[r2SCAN meta-GGA] LaYO2(O2) (P21/m): bulk modulus = 106 GPa
[r²SCAN+U] Bi2CuFeO6 (#146): bulk modulus = 121 GPa
[r2SCAN meta-GGA] ThScGe4 (#38): bulk modulus = 90 GPa
[r2SCAN meta-GGA] NbNi5Cu2 (I4/mmm): bulk modulus = 208 GPa
[r2SCAN meta-GGA] Sr3(BO3)2 (Pnnm): bulk modulus = 85 GPa
[r²SCAN+rVV10] anti-CdCl2-type Cs2O (#166): bulk modulus = 14 GPa
[r²SCAN+rVV10] Y3InO6 (#206): bulk modulus = 154 GPa
[r2SCAN meta-GGA] Ti5Fe3 (P4/mmm): bulk modulus = 161 GPa
[r2SCAN meta-GGA] CdAl10O16 (#160): bulk modulus = 208 GPa
[r2SCAN meta-GGA] Heusler ScPd2In (#225): bulk modulus = 133 GPa
[DFT (PBEsol)] Lu4SiS3 (#139): bulk modulus = 97 GPa
[r²SCAN+U] Zn2FeCr3O8 (R-3m): bulk modulus = 195 GPa